Calculated properties

DFT-r2SCAN run on WTiN2 (space group P-3m1), neutral nitrogen monovacancy, cell size N_atoms = 36 finished: DOS within ~0.4 eV of EF = 0.338 states/eV per atom
DFT-PBE run on Ge3C (space group P-6m2), neutral germanium monovacancy (site 3 of 3), cell size N_atoms = 32 finished: DOS within ~0.4 eV of EF = 0.231 states/eV per atom
PBE+D3(BJ) run on hexagonal antiperovskite NaBa3N, carbon at the nitrogen position, 1 of 6 replaced finished: DOS within ~0.4 eV of EF = 0.754 states/eV per atom
WC run on NiSc (space group P4/mmm), +3% biaxial strain in the (001) plane finished: DOS within ~0.4 eV of EF = 0.717 states/eV per atom
r2SCAN+SOC run on CsO2 (cesium superoxide) (space group I4/mmm), neutral cesium monovacancy, 24-atom supercell at -2% (001) epitaxial strain finished: DOS within ~0.4 eV of EF = 1.475 states/eV per atom
DFT-PBE run on HfN (hafnium mononitride) (space group Fm-3m), titanium at the hafnium position, 1 of 16 replaced finished: DOS within ~0.4 eV of EF = 0.285 states/eV per atom
PBE+D3(BJ) run on ZrVS4 (space group P-6m2), P substituting for S (next to 3 Zr), under +1% of biaxial strain in the (0001) plane, 1 in 16 finished: DOS within ~0.4 eV of EF = 0.478 states/eV per atom, spin polarization near the Fermi level = -16.22 %, total spin moment per cell = 3.64 μ_B, largest on-site spin moment = 0.769 μ_B
DFT (LDA) run on Co2HfSi2 (space group I4/mmm) finished: DOS within ~0.4 eV of EF = 0.553 states/eV per atom